{"compound": "GaEt3 adsorbed on α-quartz SiO2(0001) with 9.7 geminal silanols per nm²", "system": "molecular adsorption, coverage 0.70 nm⁻²", "method": "RPBE-D3//r2SCAN+rVV10", "remark": "the same calculation in r2SCAN+rVV10 missed its lab check", "adsorbate binding energy E_b (more negative = stronger binding) [eV]": -0.69}
{"compound": "NH3 on Si(100)-(2×1) with each dimer atom capped by a single F", "system": "molecular adsorption, coverage 0.85 nm⁻²", "method": "RPBE-D3//r2SCAN+rVV10", "remark": "not checked against measurements", "adsorbate binding energy E_b (more negative = stronger binding) [eV]": -0.47}
{"compound": "Mo(CO)6 adsorption complex on hydroxylated m-HfO2(-111) (2.3 terminal OH/nm², 2.3 bridging OH/nm², 2.3 H2O/nm²)", "system": "molecular adsorption, coverage 0.76 nm⁻²", "method": "rev-vdW-DF2//r2SCAN+rVV10", "remark": "not checked against measurements", "adsorbate binding energy E_b (more negative = stronger binding) [eV]": -0.48}
{"compound": "Si(NMe2)4 adsorbed on hydroxylated α-Al2O3(0001), with 15.3 bridging OH per nm²", "system": "molecular adsorption, coverage 0.73 nm⁻²", "method": "r2SCAN+rVV10", "remark": "not checked against measurements", "adsorbate binding energy E_b (more negative = stronger binding) [eV]": -0.90}